Calculated properties

lithium yttrium cadmium chloride LiYCdCl6 (P-31c) by r²SCAN+rVV10 => volume 24.2 Å³/atom
intermetallic Hf4Mn2In5 (P2/m) by r²SCAN => mean Bader charge (Hf) 1.16 e, mean Bader charge (Mn) -0.95 e, mean Bader charge (In) -0.55 e